First-principles data

* Si-I, O–H complex (O_i–H_i), defect charge of +1: DFT-r2SCAN (remark: such values missed their lab check; one k-point can split like atoms by about 0.3 eV; the frozen core may make Si's shifts 10 to 20% too large) Si 2p E_B(defective) − E_B(pristine) in the initial-state picture for an atom 1.1 Å from the defect centre 1.32 eV, Si 2p E_B(defective) − E_B(pristine) in the initial-state picture for an atom 2.1 Å from the defect centre 1.11 eV, initial-state Si 2p core-level binding energy shift relative to the pristine crystal, averaged over 2 atoms at 2.9 Å from the defect center (lower value of 2 inequivalent site types at that distance) 0.26 eV, initial-state Si 2p core-level binding energy shift relative to the pristine crystal for an atom 2.9 Å from the defect center (higher value of 2 inequivalent site types at that distance) 0.70 eV, Si 2p ΔBE (initial state, defective minus perfect crystal, 2-atom average at 3.3 Å from the defect center) 0.46 eV, Si 2p E_B(defective) − E_B(pristine) in the initial-state picture for an atom 3.7 Å from the defect centre 0.30 eV